Compound  Symmetry  Case  experiment  Method  Remark  VBM depth below vacuum [eV]
PtSSe3Zr  Cm, no. 8  isolated sheet, 1 layer  -  LDA+SOC  doubtful  5.50
Mg3S2Se  Immm  (010) surface, 7.9 Å film  -  r2SCAN+D4  -  5.23
HNSr  Pnma, no. 62  (010) facet, 9.7 Å film  -  r2SCAN  -  2.84
EuKO3Pd  C2/m, no. 12  (100) facet, 18.9 Å film  -  HSE06  -  3.90
S3SeSnTi  -  isolated sheet  -  HSE06  doubtful  6.52
Rb2LiRhBr6  P-3m1  (10-10) surface, 6.3 Å film  -  r2SCAN+rVV10  -  5.50
InGaTe3  Cc  (010) surface, 12.8 Å film  -  HSE06  -  5.74
In2Ga3P5  I-4m2  (100) surface, 4.0 Å film  -  optB88-vdW  -  5.55
Al2O6Sr3  I4/mmm, no. 139  (101) facet, 11.0 Å film  -  TASK  -  4.22
AlAsInSb  Pmn21, no. 31  (100) facet, 10.8 Å film  -  LDA  -  5.17
Ag3KTe2  C2/m, no. 12  (110) facet, 4.3 Å film  -  HSE06  -  4.95
Bi2O2Se  C2/c, no. 15  (001) facet, 11.5 Å film  Bi2O2Se (I4/mmm): ionisation energy = 5.1 eV (n-type, valence band level)  LDA  -  6.16
Cs2HgK2Sb2  R-3m, no. 166  (11-20) facet, 15.2 Å film  -  PBEsol+D3(BJ)  -  2.85
Sn2Ge3SeTe4  R3m  (11-20) surface, 6.5 Å film  -  PBEsol  doubtful: the cell's symmetry or starting geometry may have kept it from a lower structure  4.62
TlAsS2  P-1  sheet, 2 layers  -  r2SCAN+rVV10  -  5.05
CdPb3S2Se2  R-3m, no. 166  (10-10) facet, 6.0 Å film  -  PBEsol  -  4.80